PBEsol predicts that rhombohedral LaSc3O6 (space group No. 146) (remark: doubtful) has an average electron effective mass of 3.68 m0.
r²SCAN gives trigonal La4Lu2O9 (space group No. 156) an average electron effective mass of 2.34 m0.
r²SCAN predicts that CsNa2As (space group Fm-3m) has an average electron effective mass of 0.13 m0.
r²SCAN predicts that Zn2HgSTe2 (space group Imm2) has an average electron effective mass of 0.08 m0.